Computed values

With PBE, we obtain for KUCu<sub>2</sub>P<sub>2</sub> (space group P-3m1) a formation energy of -0.5 eV per atom. Calculations on SrS·2H<sub>2</sub>O (space group P4mm) with r²SCAN+rVV10 yield a formation energy of -1.4 eV per atom. Calculations on La<sub>2</sub>ICl<sub>2</sub> (space group C2/m) with r²SCAN+rVV10 yield a formation energy of -2.0 eV per atom. Calculations on Cs<sub>6</sub>PtSeI<sub>2</sub> (space group P4mm) with r²SCAN+rVV10 yield a formation energy of -1.1 eV per atom. With r2SCAN, we obtain for CaMn<sub>3</sub>Ru<sub>3</sub>P<sub>4</sub> (space group P-6m2) a formation energy of -0.7 eV per atom. Calculations on UGeSe (space group P4/nmm) with PBE yield a formation energy of -0.8 eV per atom. Calculations on Ra<sub>2</sub>PbSn<sub>2</sub>S<sub>5</sub> (space group P-1) with r²SCAN+rVV10 yield a formation energy of -1.3 eV per atom. Calculations on MnPdO3 (space group Fddd) with r²SCAN+U yield a formation energy of -1.1 eV per atom. Calculations on LiFeSe2 (space group Pna21) with r2SCAN yield a formation energy of -0.8 eV per atom. Calculations on Ba<sub>2</sub>PbBiO<sub>6</sub> (space group Fm-3m) with r2SCAN yield a formation energy of -2.0 eV per atom. Calculations on PbReO<sub>3</sub> (space group R-3c) with r2SCAN yield a formation energy of -1.4 eV per atom. With r2SCAN, we obtain for CeThO<sub>4</sub> (space group P4/mmm) a formation energy of -3.9 eV per atom. Calculations on K<sub>2</sub>PdAs<sub>2</sub> (space group Cmcm) with r2SCAN yield a formation energy of -0.4 eV per atom. With r2SCAN, we obtain for Ce<sub>3</sub>Ni<sub>7</sub>Al<sub>13</sub>Ge<sub>6</sub> (space group R3m) a formation energy of -0.6 eV per atom. With r²SCAN+rVV10, we obtain for K<sub>3</sub>GdF<sub>6</sub> (space group P2<sub>1</sub>/c) a formation energy of -3.6 eV per atom. With r2SCAN, we obtain for SrGaGe (space group P-6m2) a formation energy of -0.6 eV per atom. Calculations on Rb2Mn6CuP5 (space group I4mm) with r2SCAN yield a formation energy of -0.5 eV per atom. Calculations on Sr<sub>4</sub>MnO<sub>5</sub> (space group I4/m) with r²SCAN+U yield a formation energy of -2.8 eV per atom. With r²SCAN+U, we obtain for Cs<sub>2</sub>LiMnCl<sub>6</sub> (space group I4/mmm) a formation energy of -1.9 eV per atom. With r2SCAN, we obtain for RbBeVS<sub>4</sub> (space group I-4) a formation energy of -1.2 eV per atom. Calculations on Lu2Cr2O7 (space group P41212) with r²SCAN+U yield a formation energy of -2.9 eV per atom. Calculations on Tl<sub>3</sub>CdSbO<sub>5</sub> (space group P-1) with r²SCAN+rVV10 yield a formation energy of -1.2 eV per atom. With r²SCAN+rVV10, we obtain for Na<sub>2</sub>SnSe<sub>2</sub>S (space group Cc) a formation energy of -0.9 eV per atom. Calculations on Co<sub>7</sub>O<sub>10</sub> (space group C2/m) with r²SCAN+rVV10 yield a formation energy of -1.3 eV per atom. With r2SCAN, we obtain for Mn<sub>4</sub>FePd<sub>3</sub> (space group I4/mmm) a formation energy of -0.3 eV per atom. With r²SCAN+U+rVV10, we obtain for NiMn(OH)<sub>6</sub> (space group P1) a formation energy of -1.3 eV per atom. Calculations on Fe<sub>4</sub>Co<sub>5</sub>Ge<sub>3</sub> (space group Pmmm) with r2SCAN yield a formation energy of -0.1 eV per atom. With r²SCAN+rVV10, we obtain for InSn2I5 (space group I4/mcm) a formation energy of -0.5 eV per atom. Calculations on Ni3AlO3N (space group Pm-3m) with r2SCAN yield a formation energy of -1.1 eV per atom. Calculations on Mn<sub>2</sub>RuP<sub>2</sub> (space group P4<sub>2</sub>/nmc) with PBE yield a formation energy of -0.5 eV per atom. Calculations on SBr4 (space group P213) with r²SCAN+rVV10 yield a formation energy of 0.0 eV per atom. With r2SCAN, we obtain for Li<sub>3</sub>ZnScS<sub>4</sub> (space group Pm) a formation energy of -1.6 eV per atom.